Calculated properties

formula; space group; system; method; remark; electron effective mass [m_e]; experimental value
TiMgN₂; P3m1; -; PBEsol; doubtful; 1.10; -
CaPb2Te3; I4/mmm; -; PBEsol; -; 0.14; -
α-O; C2/m; at 3 GPa; LDA; -; 1.80; -
SnClI; Pnma; -; optB88-vdW; -; 0.47; -
Sb₂Se₂S; R3m; -; rev-vdW-DF2; doubtful: the gap is so narrow that the bands may be inverted; 0.42; -
Cu₂ScLaO₄; P3̄m1; -; r2SCAN; -; 1.07; -
In₂B₃N₅; I4̄m2; at 4 GPa; r2SCAN; -; 0.24; -
MgB2Se4; I4/m; -; r2SCAN; -; 0.49; -
Ge2SeTe; -; sheet, +1.5% uniaxial strain along a shortest lattice vector; PBEsol; -; 0.10; -
NbAlBa₂O₆; Fm3̄m; -; rSCAN; doubtful; 1.03; -
AlGaIn₂O₆; Cm; +1% biaxial strain in the (010) plane; mBJ; -; 0.35; -
WOBrCl₃; P1; -; rev-vdW-DF2; -; 1.56; -
cinnabar-type HgSe; -; +3.6% shear strain between [11-20] and [1-100]; r2SCAN+rVV10; -; 0.62; unstrained HgSe (zinc blende, F-43m): electron mass 0.03 m_e
GaCl3; P21/c; at 8 GPa; LDA; -; 0.62; -
AgCuCdSiS4; I-4; -; r2SCAN; -; 0.21; -
Zn₃MgSe₂Te₂; Cmm2; -; PBEsol; -; 0.11; -
RaSrO4; C2/m; at 12 GPa; PBEsol; -; 0.54; -
Mg₃Cd₂S₃Se₂; Imm2; -; PBEsol; -; 0.18; -
Zn₈HgMgSe₆Te₄; C2; -; SOGGA; -; 0.08; -
Sc₂NaAsO₆; R3; -; r2SCAN; -; 0.92; -
C₆H₁₂Se₂; P1̄; at 0.5 GPa; r2SCAN+D3(BJ); -; 2.46; -
C₇H₅Br₂NO₂; P1̄; +3% uniaxial strain along [001]; rVV10; doubtful; 6.67; -
pyrochlore In₂Si₂O₇; -; -1% biaxial strain in the (001) plane; GAM; -; 0.28; -
ZnPb₃STe₃; R3m; on the lattice of Cd3ZnSTe3; LDA; doubtful: a control may not isolate what it is meant to, or may not be quite as described; 0.29; -
Hf₂AlKO₆; Amm2; -; r2SCAN+rVV10; -; 0.50; -
Li₆PO₅Br; F4̄3m; +1.5% biaxial strain in the (001) plane, other dimensions held; PBEsol; -; 0.53; -
Kr; Fm3̄m; -; GLLB-SC; -; 0.56; Kr (solid, Fm-3m): electron mass 0.5 m_e (from Wannier series of methyl iodide impurity, impurity absorption spectra)
GaAlTe₂; Cm; -; rVV10; doubtful; 0.25; -
CdAg₂CsF₅; Immm; -; LDA (VWN); -; 0.40; -
Hf2TeSe6; P-31m; -; r2SCAN+D3(BJ); doubtful; 0.78; -
ZnMg₄SSe₄; P1; -3% uniaxial strain along [001], other dimensions held; HSE06; -; 0.21; -
Ba3Al2O6; I4/mmm; -; AM05; doubtful; 1.03; -